{"formula": "cristobalite-like GeSe2", "sg": "I-42d", "case": "(110) surface, 14.3 Å film", "xc": "DFT (PBE)", "remark": "doubtful: it includes the strain energy of another functional's geometry", "surface energy σ [J m⁻²]": 0.41}
{"formula": "wurtzite HgS", "sg": "P63mc, no. 186", "case": "(11-20) facet, d_slab = 6.2 Å", "xc": "DFT (PBE)", "remark": "doubtful: it includes the strain energy of another functional's geometry", "surface energy σ [J m⁻²]": 0.11}
{"formula": "Bi2GeSe2Te2", "sg": "R-3m, no. 166", "case": "(10-11) facet, d_slab = 7.1 Å", "xc": "r2SCAN meta-GGA", "remark": "doubtful: it includes the strain energy of another functional's geometry", "surface energy σ [J m⁻²]": 0.18}
{"formula": "AgAlCu", "sg": "R3m, no. 160", "case": "(11-20) facet, d_slab = 4.3 Å", "xc": "DFT (PBE)", "surface energy σ [J m⁻²]": 1.13}
{"formula": "AlAsGaN", "sg": "P3m1, no. 156", "case": "(11-20) facet, d_slab = 7.1 Å", "xc": "DFT (PBEsol)", "surface energy σ [J m⁻²]": 0.17}
{"formula": "CNb", "sg": "P63/mmc, no. 194", "case": "(10-10) facet, d_slab = 21.6 Å", "xc": "r2SCAN meta-GGA", "surface energy σ [J m⁻²]": 2.64, "experimental value": "CNb (Fm-3m): mean surface energy = 2.35 J/m²"}
{"formula": "Al3As3In2P2", "sg": "R3m, no. 160", "case": "(11-20) facet, d_slab = 4.0 Å", "xc": "DFT-LDA", "surface energy σ [J m⁻²]": 0.68}
{"formula": "CuLiPb", "sg": "P63/mmc, no. 194", "case": "(11-20) facet, d_slab = 9.3 Å", "xc": "r2SCAN meta-GGA", "remark": "doubtful: it includes the strain energy of another functional's geometry", "surface energy σ [J m⁻²]": 0.76}
{"formula": "As2K2Pd", "sg": "Cmcm, no. 63", "case": "(100) facet, d_slab = 6.6 Å", "xc": "DFT (PBE)", "surface energy σ [J m⁻²]": 0.19}
{"formula": "CoNiSi", "sg": "Pnma, no. 62", "case": "(001) facet, d_slab = 10.5 Å", "xc": "SevenNet-l3i5 (machine-learned potential)", "surface energy σ [J m⁻²]": 2.20}
{"formula": "N2SrZn2", "sg": "P2/m, no. 10", "case": "(110) facet, d_slab = 7.6 Å", "xc": "DFT (PBEsol)", "surface energy σ [J m⁻²]": 0.30}
{"formula": "N6Ti5Zr", "sg": "C2/m, no. 12", "case": "(100) facet, d_slab = 6.4 Å", "xc": "PET-OMat-S (machine-learned potential)", "surface energy σ [J m⁻²]": 1.30}
{"formula": "CGeSiSn", "sg": "P3m1, no. 156", "case": "(11-20) facet, d_slab = 3.7 Å", "xc": "DFT (PBEsol)", "surface energy σ [J m⁻²]": 0.85}
{"formula": "CoFeNi", "sg": "P3m1, no. 156", "case": "(11-20) facet, d_slab = 4.9 Å", "xc": "DFT (PBEsol)", "surface energy σ [J m⁻²]": 2.68}
{"formula": "CsP2S6Tl", "sg": "Imm2, no. 44", "case": "(100) facet, d_slab = 10.6 Å", "xc": "DFT (PBE)", "remark": "doubtful: it includes the strain energy of another functional's geometry", "surface energy σ [J m⁻²]": 0.09}
{"formula": "Al2AsGaP2", "sg": "Imm2, no. 44", "case": "(010) facet, d_slab = 3.9 Å", "xc": "r²SCAN+D3(BJ)", "surface energy σ [J m⁻²]": 0.87}
{"formula": "TaW", "sg": "Cmmm", "case": "(010) surface, 18.5 Å film", "xc": "DFT (PBE)", "surface energy σ [J m⁻²]": 2.73}
{"formula": "PdSeTe", "sg": "P3m1, no. 156", "case": "(11-20) facet, d_slab = 9.8 Å", "xc": "PET-OMAD-S (machine-learned potential)", "surface energy σ [J m⁻²]": 0.76}
{"formula": "ε-Cu3Sn", "sg": "Pmmn, no. 59", "case": "(100) facet, d_slab = 4.3 Å", "xc": "DFT (PBEsol)", "surface energy σ [J m⁻²]": 1.10}
{"formula": "Ag", "sg": "Fm-3m, no. 225", "case": "(110) facet, d_slab = 8.6 Å", "xc": "PET-OMat-S (machine-learned potential)", "surface energy σ [J m⁻²]": 0.83, "experimental value": "Ag (Fm-3m): mean surface energy = 1.14 J/m² (crystal-vapor)"}
{"formula": "Ca2Ge2Se3Te3", "sg": "Cm, no. 8", "case": "(010) facet, d_slab = 9.6 Å", "xc": "PW91", "remark": "doubtful: it includes the strain energy of another functional's geometry", "surface energy σ [J m⁻²]": 0.13}
{"formula": "AuCu3-type LaPd3", "case": "(111) facet, d_slab = 4.9 Å", "xc": "DFT (PBE)", "surface energy σ [J m⁻²]": 1.00}
{"formula": "C2GaV", "sg": "P3m1, no. 156", "case": "(11-20) facet, d_slab = 5.1 Å", "xc": "SevenNet-l3i5 (machine-learned potential)", "surface energy σ [J m⁻²]": 1.45}
{"formula": "Al2As3In", "sg": "I-4m2, no. 119", "case": "(100) facet, d_slab = 4.1 Å", "xc": "DFT-LDA", "surface energy σ [J m⁻²]": 0.68}
{"formula": "WNb", "sg": "Cmmm", "case": "(100) surface, 6.4 Å film", "xc": "DFT-LDA", "surface energy σ [J m⁻²]": 3.88}
{"formula": "rock-salt ScN", "sg": "Fm-3m", "case": "(110) surface, 6.4 Å film", "xc": "DFT (PBE)", "surface energy σ [J m⁻²]": 2.48}
{"formula": "NaSbSeTe", "sg": "R3m, no. 160", "case": "(11-20) facet, d_slab = 8.4 Å", "xc": "SCAN", "remark": "doubtful: it includes the strain energy of another functional's geometry", "surface energy σ [J m⁻²]": 0.29}
{"formula": "HNi2", "sg": "R-3m, no. 166", "case": "(11-20) facet, d_slab = 3.8 Å", "xc": "MACE-MPA-0 (machine-learned potential)", "surface energy σ [J m⁻²]": 2.25}
{"formula": "Au", "sg": "Im-3m, no. 229", "case": "(111) facet, d_slab = 5.6 Å", "xc": "DFT (PBEsol)", "surface energy σ [J m⁻²]": 1.03, "experimental value": "Au (Fm-3m): mean surface energy = 1.35 J/m²"}
{"formula": "CdHgSSe", "sg": "R3m", "case": "(11-20) surface, 8.5 Å film", "xc": "PET-OMat-S+D3(BJ) (machine-learned potential)", "surface energy σ [J m⁻²]": 0.38}
{"formula": "AgLi2Sn2", "sg": "I41/amd, no. 141", "case": "(001) facet, d_slab = 9.9 Å", "xc": "PET-OMat-S (machine-learned potential)", "surface energy σ [J m⁻²]": 0.87}
{"formula": "TiGeO4", "sg": "I41/a", "case": "(001) surface, 10.2 Å film", "xc": "DFT-LDA", "remark": "doubtful: it includes the strain energy of another functional's geometry", "surface energy σ [J m⁻²]": 0.94}